* corundum-type Ga₂O₃, interstitial Zn atom, charge state +2: DFT-PBEsol on-site force constant of Zn along the softest direction 10.5 eV/Å², middle eigenvalue of the on-site force-constant matrix of Zn 10.5 eV/Å², on-site force constant of Zn along the stiffest direction 21.4 eV/Å²